Calculated properties

Hf2O6PbSr (Pmma), Pmma order with 67% unlike pairs; GGA-PBEsol; reflectivity at 589 nm 17.69 %; real part of the complex refractive index at 589 nm 2.451; extinction coefficient k at 589 nm 0.000; real part of the complex refractive index at 193 nm 2.361; extinction coefficient k at 193 nm 1.769
MoNb3W4 (P4/mmm), -3% uniaxial strain along [110]; SCAN+rVV10; reflectivity at 589 nm 58.53 %; extinction coefficient k at 589 nm 3.653; real part of the complex refractive index at 193 nm 1.263; extinction coefficient k at 193 nm 3.501
Co2TaTi (Pmmm), Pmmm order; r²SCAN; reflectivity at 589 nm 48.11 %; real part of the complex refractive index at 589 nm 4.164; extinction coefficient k at 589 nm 2.330; real part of the complex refractive index at 193 nm 1.248; extinction coefficient k at 193 nm 2.556
B2 RuTi, -1.5% uniaxial strain along [111]; GGA-PBEsol; reflectivity at 589 nm 61.20 %; extinction coefficient k at 589 nm 3.738; real part of the complex refractive index at 193 nm 0.859
Ga2Hf2IrMn2Rh (P-4m2); GGA-PBEsol; reflectivity at 589 nm 50.32 %; real part of the complex refractive index at 589 nm 3.735; extinction coefficient k at 589 nm 2.766; real part of the complex refractive index at 193 nm 1.668; extinction coefficient k at 193 nm 2.205
Co2Ga3Mn (P4/mmm); r²SCAN; reflectivity at 589 nm 47.11 %; real part of the complex refractive index at 589 nm 2.727; extinction coefficient k at 589 nm 2.595; real part of the complex refractive index at 193 nm 2.268; extinction coefficient k at 193 nm 2.721
Al4Ir3Pt (P2/m); GGA-PBEsol; reflectivity at 589 nm 52.68 %; real part of the complex refractive index at 589 nm 2.939; extinction coefficient k at 589 nm 3.054; real part of the complex refractive index at 193 nm 2.260; extinction coefficient k at 193 nm 1.907
Ag2S3SeSnSr (P2); GGA-PBEsol; reflectivity at 589 nm 29.58 %; real part of the complex refractive index at 589 nm 3.266; extinction coefficient k at 589 nm 0.595; real part of the complex refractive index at 193 nm 1.843; extinction coefficient k at 193 nm 1.995
anatase titanium dioxide; r²SCAN (remark: doubtful: two programs disagree under PBEsol); reflectivity at 589 nm 20.28 %; extinction coefficient k at 193 nm 1.014
CaCoGa2Ni (P42/mmc), on the lattice of CaCoNiSi2; r²SCAN; reflectivity at 589 nm 54.33 %; real part of the complex refractive index at 589 nm 2.500; extinction coefficient k at 589 nm 3.106; real part of the complex refractive index at 193 nm 1.632; extinction coefficient k at 193 nm 1.438
B4Co3Fe4Pt (Amm2); r²SCAN (remark: doubtful: two programs disagree under PBEsol); reflectivity at 589 nm 55.01 %; extinction coefficient k at 589 nm 3.297; extinction coefficient k at 193 nm 1.935
Si2Ti2V (P4/mbm); r²SCAN; reflectivity at 589 nm 50.73 %; real part of the complex refractive index at 589 nm 3.323; extinction coefficient k at 589 nm 2.879; real part of the complex refractive index at 193 nm 2.141; extinction coefficient k at 193 nm 2.184